Simulation summary

OH-terminated amorphous Al2O3 (7.2 OH nm⁻²), surface Al atom (bonded to 4 O, and to N of the adsorbate; 1.7 Å below the adsorbate-free surface's top heavy atom) beside intact adsorbed Zr(NEtMe)4, adsorption density 0.45 nm⁻² | PBEsol ΔSCF on r2SCAN+rVV10 geometries (remark: its lab check passed, but had no case like this; one small patch, and a learned potential made the glass; the surface is metastable, as it has a lower form; its calibration, in a metal, may not carry over; at best metastable, as a reacted form is lower; a bond of the surface opens) | Al 2p3/2 BE (vs. E_vac of the adsorbate-free surface, one-point calibration to experiment): 79.25 eV
pristine Al(111), surface Al atom (bonded to 8 Al, and to O of the adsorbate; level with the adsorbate-free surface's top heavy atom) beside reacted W(CO)6 (split into C6O5W (on Al) and O (on Al)), adsorption density 0.91 nm⁻² | RPBE ΔSCF on r2SCAN+rVV10 geometries (remark: its lab check passed, but had no case like this; other products may be lower) | Al 2p3/2 binding energy (referenced to the Fermi level, calibrated to one measured line): 73.09 eV | Al 2p3/2 chemical shift referenced to the substrate's own Al 2p3/2 line: 0.45 eV